At the r²SCAN level, the 13 non-hydroxyl O atoms (those within 4 Å of the defect) at interstitial H (charge +1; as a hydroxyl; nearest metals In at 2.6 Å, In at 2.7 Å, In at 2.8 Å, Zn at 3.0 Å and In at 3.1 Å) in a-In-Zn-O (cation ratio In:Zn = 1:1) (remark: not checked against measurements; a learned potential made the glass; without the cell's charged background, about 0.2 eV higher per unit of positive charge) shows a mean initial-state chemical shift in O 1s binding energy with respect to the same sites in the defect-free host of 0.12 eV.
According to r²SCAN, the 13 non-hydroxyl O atoms (those within 4 Å of the defect) at interstitial H (charge -1; as a hydroxyl; nearest metals Ga at 2.3 Å, Zn at 2.4 Å, Ga at 2.5 Å, Ga at 2.5 Å and Zn at 2.7 Å) in a-Ga-Zn-O (cation ratio Ga:Zn = 2:1) (remark: not checked against measurements; a learned potential made the glass; metals trap two of the electrons; includes a lasting rearrangement of the glass; without the cell's charged background, about 0.2 eV higher per unit of positive charge) has a mean initial-state chemical shift in O 1s binding energy with respect to the same sites in the defect-free host of 0.18 eV.
According to r²SCAN, the 19 O atoms (those within 4 Å of the defect) at an O vacancy with one H 3.1 Å away (charge -1; as H on metal; the missing O was bonded to 4 In; the metals nearest to the vacant site are In at 1.7 Å, In at 1.9 Å, In at 2.2 Å, In at 3.1 Å and In at 3.7 Å) in In-Ga-Zn oxide (amorphous, 10:1:1 metal atomic ratio) (remark: not checked against measurements; a learned potential made the glass; it may ionize in a larger cell; metals trap two of the electrons, and in HSE06 such forms are almost never as stable as charge +1; without the cell's charged background, about 0.2 eV higher per unit of positive charge) has a mean initial-state chemical shift in O 1s binding energy with respect to the same sites in the defect-free host of -0.05 eV.
According to r²SCAN, the 14 non-hydroxyl O atoms (those within 4 Å of the defect) at an O vacancy holding two H (charge +2; as one H on metal and a hydroxyl; the missing O was bonded to 1 In, 1 Ga and 2 Zn; nearest metals Ga at 1.9 Å, Zn at 2.0 Å, In at 2.6 Å, Ga at 3.3 Å and Zn at 3.5 Å) in amorphous In-Ga-Zn oxide (In:Ga:Zn = 1:1:4) (remark: not checked against measurements; a learned potential made the glass; the structure isn't a minimum in HSE06; without the cell's charged background, about 0.2 eV higher per unit of positive charge) has a mean initial-state chemical shift in O 1s binding energy with respect to the same sites in the defect-free host of 0.19 eV.
At the PBEsol on HSE06 geometries level, the model's 4 O atoms bonded to two Hf and one Zn in the amorphous HfO2 in a stack of amorphous HfO2 film on amorphous InGaZnO4 (remark: atoms' shifts narrowly missed their lab check; one small model of the interface) shows an average initial-state oxygen 1s core-level binding energy shift with respect to the mean line position within the amorphous HfO2 of 0.10 eV, a lower end of the range of initial-state O 1s binding energy shifts from the average line inside the amorphous HfO2 of -0.13 eV and a maximum initial-state O 1s XPS chemical shift, measured from the mean peak position inside the amorphous HfO2 of 0.38 eV.
At the r²SCAN level, the 15 O atoms (those within 4 Å of the defect) at an O vacancy (charge +2; the missing O was bonded to 3 Ga; nearest metals Ga at 1.8 Å, Ga at 2.4 Å, Ga at 2.6 Å, Ga at 2.9 Å and Ga at 3.3 Å) in amorphous Ga-Zn oxide (Ga:Zn = 5:1) (remark: not checked against measurements; a learned potential made the glass; includes a lasting rearrangement of the glass; without the cell's charged background, about 0.2 eV higher per unit of positive charge) shows a mean initial-state chemical shift in O 1s binding energy with respect to the same sites in the defect-free host of 0.11 eV.
According to r²SCAN, the 12 O atoms (those within 4 Å of the defect) at an O vacancy (charge +2; the missing O was bonded to 1 In and 3 Zn; nearest metals Zn at 1.9 Å, Zn at 2.3 Å, Zn at 2.4 Å, In at 2.5 Å and In at 3.3 Å) in amorphous In-Zn oxide (In:Zn = 2:1) (remark: not checked against measurements; a learned potential made the glass; without the cell's charged background, about 0.2 eV higher per unit of positive charge) has a mean initial-state chemical shift in O 1s binding energy with respect to the same sites in the defect-free host of 0.21 eV.
According to r²SCAN, the 84 O atoms in a-Ga-Zn-O (cation ratio Ga:Zn = 1:2) (defect-free, quenched sample 7) (remark: not checked against measurements; a learned potential made the glass) has an initial-state contribution to the oxygen 1s binding-energy shift, averaged over the 16 sites bonded to 2 gallium and 1 zinc atoms and referenced to the average of all oxygen sites of 0.05 eV, an initial-state contribution to the oxygen 1s binding-energy shift, averaged over the 7 sites bonded to 2 gallium and 2 zinc atoms and referenced to the average of all oxygen sites of 0.53 eV, an initial-state contribution to the oxygen 1s binding-energy shift, averaged over the 28 sites bonded to 1 gallium and 2 zinc atoms and referenced to the average of all oxygen sites of -0.27 eV, an initial-state contribution to the oxygen 1s binding-energy shift, averaged over the 20 sites bonded to 1 gallium and 3 zinc atoms and referenced to the average of all oxygen sites of 0.30 eV, a mean O 1s core-level binding-energy shift in the initial-state approximation for the 3 sites bonded to 3 Zn, with respect to the mean of all O sites of -0.87 eV and a mean O 1s core-level binding-energy shift in the initial-state approximation for the 9 sites bonded to 4 Zn, with respect to the mean of all O sites of -0.07 eV.
At the r²SCAN level, the 15 O atoms (those within 4 Å of the defect) at an O vacancy holding one H (charge -1; as H on metal; the missing O was bonded to 2 In and 1 Ga; nearest metals In at 1.6 Å, Ga at 1.8 Å, In at 2.5 Å, Ga at 3.1 Å and Ga at 3.3 Å) in amorphous In-Ga oxide (In:Ga = 1:2) (remark: not checked against measurements; a learned potential made the glass; metals trap two of the electrons, and in HSE06 such forms are almost never as stable as charge +1; without the cell's charged background, about 0.2 eV higher per unit of positive charge) shows a mean initial-state chemical shift in O 1s binding energy with respect to the same sites in the defect-free host of -0.17 eV.
According to r²SCAN, the 17 O atoms (those within 4 Å of the defect) at an O vacancy with one H 2.6 Å away (charge -1; as H on metal; the missing O was bonded to 3 In and 1 Zn; the metals nearest to the vacant site are In at 1.8 Å, Zn at 2.3 Å, In at 2.3 Å, In at 2.6 Å and Zn at 2.8 Å) in In-Ga-Zn oxide (amorphous, 2:1:3 metal atomic ratio) (remark: not checked against measurements; a learned potential made the glass; it may ionize in a larger cell; metals trap two of the electrons, and in HSE06 such forms are almost never as stable as charge +1; without the cell's charged background, about 0.2 eV higher per unit of positive charge) has a mean initial-state chemical shift in O 1s binding energy with respect to the same sites in the defect-free host of -0.09 eV.
At the r²SCAN level, the 12 O atoms (those within 4 Å of the defect) at an O vacancy (charge 0; the missing O was bonded to 3 Ga; nearest metals Ga at 1.6 Å, Ga at 1.7 Å, Ga at 2.4 Å, Zn at 3.0 Å and Zn at 3.4 Å) in a-Ga-Zn-O (cation ratio Ga:Zn = 1:1) (remark: not checked against measurements; a learned potential made the glass) shows a mean initial-state chemical shift in O 1s binding energy with respect to the same sites in the defect-free host of 0.05 eV.